Calculated properties

Calculations on the ligand transfer F* + SOCl2 → Cl* + SOFCl, which hands Cl to a top Zr atom (originally bonded to 5 F and 3 O) on fluorinated monoclinic ZrO2(-111), with 18.0 F per nm² (1.33 nm² cell) with HSE06-D3(BJ)//r2SCAN+rVV10 (remark: r2SCAN+rVV10 missed its lab check on barriers; a lower path may exist; other bonds change too; the barrier may be largely the molecule's release from another site; the ligand ends on another atom; the products lie above the transition state; the saddle covers only part of the step; the saddle may be that of another motion; the starting site has a lower form; the surface is metastable, as it has a lower form) yield an overall barrier including desorption (largest rise from any state to a later one) of 1.07 eV.